{"formula": "Y5Zr", "sg": "Cm", "xc": "r2SCAN", "nearest neighbours (Y–Zr) [Å]": 3.36, "nearest neighbours (Y–Y) [Å]": 3.38}
{"formula": "La2MnPd3Sn4", "sg": "P-4m2", "xc": "r2SCAN", "volume [Å³ per atom]": 23}
{"formula": "Ba2Ga5Ge3", "sg": "Ibam", "xc": "r2SCAN", "volume [Å³ per atom]": 23}
{"formula": "half-Heusler TiCoAs", "sg": "F-43m", "xc": "HSE06", "calculated band gap [eV]": 1.8}
{"formula": "Sr2Cu2AsP", "sg": "P-6m2", "xc": "r2SCAN", "electrons per atom (filled shells, Cu 3d)": 9.8, "band centre from the Fermi level (filled shells, Cu 3d) [eV]": -3.51, "electrons per atom (filled shells, As 4s)": 1.7, "band centre from the Fermi level (filled shells, As 4s) [eV]": -11.47, "electrons per atom (filled shells, As 4p)": 4.7, "band centre from the Fermi level (filled shells, As 4p) [eV]": -3.28}
{"formula": "Rb2HgF4", "sg": "I4/mmm", "xc": "r2SCAN", "electrons per atom (filled shells, Rb 4p)": 6.0, "band centre from the valence band top (filled shells, Rb 4p) [eV]": -8.99, "electrons per atom (filled shells, Hg 5d)": 9.9, "band centre from the valence band top (filled shells, Hg 5d) [eV]": -4.29, "electrons per atom (filled shells, F 2p)": 5.8, "band centre from the valence band top (filled shells, F 2p) [eV]": -2.54}
{"formula": "CaLaRh2Al4", "sg": "Amm2", "xc": "r2SCAN", "interband ε2 (3 eV)": 14, "interband ε2 (5 eV)": 5.7}
{"formula": "MnAl2TiO6", "sg": "R3", "xc": "r2SCAN+U", "calculated least direct gap [eV]": 2.49}